| Crystal | Symmetry | Case | Functional | Remark | Specific surface energy [J m⁻²] |
|---|---|---|---|---|---|
| AlZn4Pd5 | P4/mmm, No. 123 | (101) surface plane, 9.0 Å slab | r2SCAN+SOC | doubtful: it includes the strain energy of another functional's geometry | 1.7 |
| Fe2Pd3Au | P4/mmm | (110) surface, 7.7 Å film | EAM (force field) | - | 1.6 |